Calculated properties

Crystal	Space group	System	Method	Remark	²⁹Si Fermi contact term [MHz]	²⁹Si anisotropic hyperfine parameter b (with A∥ = a + 2b) [MHz]
diamond cubic Si	Fd-3m	pair made of an interstitial hydrogen atom and an interstitial iron atom, charge +2, spin 3/2, about Cs symmetry, nucleus: Si with 4 Si at 2.34 to 2.36 Å, 4.54 Å from the atom with the most spin	PBEsol on HSE06 geometries	the isotropic part lacks core polarization	-3.70	-0.70
3C-SiC	F-43m	O on C's site next to a vacancy of Si, 3C polytype, charge +1, spin 3/2, about C3v symmetry, nucleus: Si with 4 C at 1.88 to 1.89 Å, 4.61 Å from the atom with the most spin, mean of 6 alike	HSE06 hybrid DFT	a state with opposed spins is lower; not HSE06's ground state; the isotropic part lacks core polarization	-2.17	-0.44